According to r²SCAN, Sr3Ni2Cu4P6 in Immm has a N(E<sub>F</sub>) of 0.37 per eV per atom.
According to r²SCAN+rVV10, AcAg<sub>2</sub>KI<sub>6</sub> in No. 148 has an average net Bader charge per K atom of 0.82 e, an average net Bader charge per Ag atom of 0.37 e, an average net Bader charge per Ac atom of 2.06 e and an average net Bader charge per I atom of -0.60 e.